* one added water molecule (whole or as two hydroxyls) in amorphous In-Ga-Zn oxide (In:Ga:Zn = 1:1:2), Fermi level at the conduction band minimum, against water vapour: HSE06 (relaxed in HSE06) (remark: a learned potential made the glass; not checked against measurements, and a related check on crystals missed; without dispersion) σ(E_f) over sites next to voids, two-hydroxyl form, q = 0 0.37 eV
* an interstitial N2 molecule in amorphous Ga-Zn oxide (Ga:Zn = 1:2), Fermi level at the conduction band minimum, against N2 gas: HSE06 (remark: a learned potential made the glass; not checked against measurements; without dispersion) standard deviation of the defect formation energy over void-adjacent sites (q = 0) 0.29 eV
* one added water molecule (whole or as two hydroxyls) in amorphous In-Ga-Zn oxide (In:Ga:Zn = 1:1:4), Fermi level at the conduction band minimum, against water vapour: HSE06 (remark: a learned potential made the glass; not checked against measurements, and a related check on crystals missed; without dispersion) standard deviation of the formation energy over sites neighboring voids, charge state 0, undissociated 0.41 eV